compound; symmetry; case; theory; result
Ti₆FeSb; P4₂/mnm, #136; -; r2SCAN meta-GGA; cell volume per atom 16.8 Å³ per atom
La6PtI10; P-1; -; r²SCAN+rVV10; "theoretical density 5.38 g cm⁻³; decomposition energy (negative if stable) 18 meV atom⁻¹; cohesive energy (E_coh) 4.31 eV atom⁻¹"
LiCaP; Pnma; gap: HSE06, wavelength: 589, thickness: 500; r²SCAN with independent particles and HSE06's gap; high-frequency dielectric constant ε∞ in the independent-particle approximation 7.16
TmInO3; R32; -; r2SCAN meta-GGA; heat of formation -2.87 eV atom⁻¹
AgWF₈; P2₁, #4; -; r²SCAN+U; cell volume per atom 16.5 Å³ per atom
Sr2PtHfO6; I4/m; -; HSE06 hybrid DFT; computed band gap 3.49 eV
AgMnCl3; R3c; element: Mn; PBEsol+U+V; "average linear-response Hubbard U 5.74 eV; mean extended Hubbard parameter V for metal–ligand pairs (linear response) 0.32 eV; d-orbital contribution to the valence band maximum from PBEsol+U+V 51 %"
Y2Nb3Si4; P21/c; -; r2SCAN meta-GGA; heat of formation -0.87 eV atom⁻¹
Mn₄FeOs; Cmmm, #65; -; r2SCAN meta-GGA; "theoretical density 9.65 g cm⁻³; cohesive energy (E_coh) 4.29 eV atom⁻¹; DOS at EF 0.54 per eV per atom"
Mn2VF6; P-31m; -; HSE06 hybrid DFT; Eg (HSE06) 2.87 eV
GeSi₂O₆; I4̄2m, #121; -; r2SCAN meta-GGA; heat of formation -2.57 eV atom⁻¹
Ba₂MnO₄; I4/mmm, #139; -; r²SCAN+rVV10; "theoretical density 6.50 g cm⁻³; cohesive energy (E_coh) 5.50 eV atom⁻¹"